Calculated properties

Task: estimate the HSE06 hybrid DFT result for a thallium atom occupying an aluminum lattice site (Tl_Al) (7-fold site) in SrZn2Al5 in Immm (1 in 20).
Answer: electronic density of states near the Fermi level (within about 0.4 eV) 0.223 states/eV per atom

Task: estimate the optB88-vdW result for rutile-type IrO2.
Answer: electronic density of states near the Fermi level (within about 0.4 eV) 0.471 states/eV per atom